{"formula": "HI* → H* + I* on N(CH3)2-precovered Mo(110) (4.5 N(CH3)2/nm²)", "case": "periodic surface cell of 1.12 square nanometres", "xc": "harmonic transition-state theory on RPBE//rev-vdW-DF2", "remark": "the layer rearranges into a higher form than its reference, and a lower one may exist; the saddle is mainly another motion than the bond's breaking", "log10 of the backward rate constant in site⁻¹ s⁻¹ at 300 °C and unit coverages": -8.0}
{"formula": "the reaction Si3H8* → SiH3SiH2SiH2* + H* on Si-terminated TaSi2(10-12) precovered with 3.9 N(CH3)2 per nm²", "case": "1.53 nm² cell", "xc": "harmonic transition-state theory on optB88-vdW//rev-vdW-DF2", "remark": "the same calculation in rev-vdW-DF2 missed its lab check on clean surfaces' barriers; the surface itself rearranges; the layer rearranges into a higher form than its reference, and a lower one may exist; an adsorbed state may be short-lived", "log10 of the backward rate constant in site⁻¹ s⁻¹ at 300 °C and unit coverages": 5.3}
{"formula": "Si3H8* scission to SiH3SiH2SiH2* + H* over Ni-terminated δ-phase Ni2Si (100) (lattice axes b < a < c) carrying 2.9 preadsorbed CH2CHCH2 per nm²", "case": "periodic surface cell of 1.05 square nanometres", "xc": "harmonic transition-state theory on r²SCAN+rVV10//rev-vdW-DF2", "remark": "the same calculation in rev-vdW-DF2 missed its lab check on clean surfaces' barriers; the layer rearranges into a higher form than its reference, and a lower one may exist; an adsorbate has partly split", "log10 of the backward rate constant in site⁻¹ s⁻¹ at 300 °C and unit coverages": 8.3}
{"formula": "elementary step SiH2I2* → SiH2I* + I* on the F-precovered (5.1 per nm²) Si-terminated IrSi(011) surface, axes b < a < c", "case": "periodic surface cell of 1.57 square nanometres", "xc": "harmonic transition-state theory on r²SCAN+rVV10//rev-vdW-DF2", "remark": "the same calculation in rev-vdW-DF2 missed its lab check on clean surfaces' barriers; a bond is so stretched that an adsorbate may be little more than its pieces; an adsorbed state may be short-lived", "log10 of the backward rate constant in site⁻¹ s⁻¹ at 300 °C and unit coverages": -11.6}
{"formula": "reaction Ni(CH2CHCH)(Cp)* → Ni(Cp)* + CH2CHCH* on Ni/Si-terminated NiSi(010) (axes b < a < c)", "xc": "harmonic transition-state theory on rev-vdW-DF2", "remark": "this method missed its lab check on barriers", "log10 of the backward rate constant in site⁻¹ s⁻¹ at 300 °C and unit coverages": 0.8}
{"formula": "hydrogen abstraction from HCOOH* by acac*, yielding HCOO* and Hacac*, on Ir(100)", "case": "Hacac: acetylacetone (enol), acac: acetylacetonate", "xc": "harmonic transition-state theory on rev-vdW-DF2", "remark": "this method missed its lab check on barriers; the barrier may be too low, as DFT didn't follow the whole path", "log10 of the backward rate constant in site⁻¹ s⁻¹ at 300 °C and unit coverages": 6.9}
{"formula": "Al(C2H5)3F* → Al(C2H5)2F* + C2H5* on Al/Ru-terminated RuAl(110)", "xc": "harmonic transition-state theory on r²SCAN+rVV10//rev-vdW-DF2", "remark": "the same calculation in rev-vdW-DF2 missed its lab check on barriers; the slab's lower magnetic state isn't used", "log10 of the backward rate constant in site⁻¹ s⁻¹ at 300 °C and unit coverages": 6.4}
{"formula": "the reaction SiI2OC(CH3)(CHC(CH3)(O))* → acac* + SiI2* on Co/Si-terminated CoSi2(110)", "case": "acac: acetylacetonate", "xc": "harmonic transition-state theory on RPBE//rev-vdW-DF2", "remark": "an adsorbate has partly split", "log10 of the backward rate constant in site⁻¹ s⁻¹ at 300 °C and unit coverages": 8.1}
{"formula": "the reaction star-C4* → CCC* + C* on Al/Co-terminated CoAl(110)", "case": "star-C4: three bare carbon atoms around a fourth", "xc": "harmonic transition-state theory on rev-vdW-DF2", "remark": "this method missed its lab check on barriers; the program warned about an electronic state", "log10 of the backward rate constant in site⁻¹ s⁻¹ at 300 °C and unit coverages": -4.1}
{"formula": "dissociation of adsorbed HCOOH into CHOH* and O* on Ru(10-15) bearing 1.2 2,3-dimethyl-1,3-butadiene per nm²", "case": "1.69 nm² cell, dmbd: 2,3-dimethylbutadiene", "xc": "harmonic transition-state theory on r²SCAN+rVV10//rev-vdW-DF2", "remark": "the same calculation in rev-vdW-DF2 missed its lab check on clean surfaces' barriers", "log10 of the backward rate constant in site⁻¹ s⁻¹ at 300 °C and unit coverages": -1.5}
{"formula": "the reaction Al(hfac)(CH3)* → Al(CH3)* + hfac* on Al/Cu-terminated θ-CuAl2(101)", "case": "hfac: hexafluoroacetylacetonate", "xc": "harmonic transition-state theory on r²SCAN+rVV10//rev-vdW-DF2", "remark": "the same calculation in rev-vdW-DF2 missed its lab check on barriers; the surface itself rearranges; the saddle has no imaginary mode on a rigid slab", "log10 of the backward rate constant in site⁻¹ s⁻¹ at 300 °C and unit coverages": 7.8}
{"formula": "the reaction Si2H6* → SiH3SiH2* + H* on Rh(211) precovered with 5.6 Cl per nm²", "case": "1.07 nm² cell", "xc": "harmonic transition-state theory on RPBE//rev-vdW-DF2", "remark": "a bond is so stretched that an adsorbate may be little more than its pieces; an adsorbed state may be short-lived; the saddle has no imaginary mode on a rigid slab; the saddle is mainly another motion than the bond's breaking", "log10 of the backward rate constant in site⁻¹ s⁻¹ at 300 °C and unit coverages": 1.6}
{"formula": "reaction Al(C2H5)2(Cp)* → Al(C2H5)2* + (Cp)* on Al-terminated NiAl(100)", "xc": "harmonic transition-state theory on RPBE//rev-vdW-DF2", "remark": "no saddle was found on the path", "log10 of the backward rate constant in site⁻¹ s⁻¹ at 300 °C and unit coverages": 4.8, "base-10 logarithm of the reactive sticking coefficient at 300 °C": 0.0}
{"formula": "Cl loss from adsorbed SiH3Cl to give SiH3* and Cl* on the Co/Si termination of CoSi(100) after preadsorption of 4.3 PF3/nm²", "case": "periodic surface cell of 1.17 square nanometres", "xc": "harmonic transition-state theory on rev-vdW-DF2", "remark": "this method missed its lab check on clean surfaces' barriers", "log10 of the backward rate constant in site⁻¹ s⁻¹ at 300 °C and unit coverages": 4.3, "log10 γ (reaction probability per gas-phase collision with the surface, no blocking by the layer, 300 °C)": -1.6}
{"formula": "elementary step SiH3Cl* → SiH3* + Cl* on tetragonal MoSi2(112) (Si termination) with C6H6 pre-adsorbed at 1.8 per nm²", "case": "periodic surface cell of 1.65 square nanometres", "xc": "harmonic transition-state theory on r²SCAN+rVV10//rev-vdW-DF2", "remark": "the same calculation in rev-vdW-DF2 missed its lab check on clean surfaces' barriers; an adsorbed state may be short-lived", "log10 of the backward rate constant in site⁻¹ s⁻¹ at 300 °C and unit coverages": -1.7}